First-principles data

| Compound | Space group | Functional | Remark | Average volume per atom [Å^3/atom] |
|---|---|---|---|---|
| PdCoSc2 | P4/mmm, no. 123 | HISS | - | 17.3 |
| Hf3ZrTi2N6 | P4/mmm | HSE06 hybrid DFT | - | 11.0 |
| PdMnHg | P4/nmm, no. 129 | SevenNet-l3i5 (machine-learned potential) | not the ground state; doubtful: it relaxed to a cell whose proportions differ from the given one's by over 8% | 16.3 |
| Ru3W5 | Cmmm, no. 65 | SCAN | - | 14.7 |